rev-vdW-DF2 predicts that a PdSb2(001) slab (Pa-3) (9.7 Å slab) (remark: doubtful: it includes the strain energy of another functional's geometry) has an E_surf of 0.83 J/m^2.

PET-OMat-S (machine-learned potential) gives an InCsTe3(010) slab (P21/c) (13.3 Å slab) an E_surf of 0.07 J/m^2.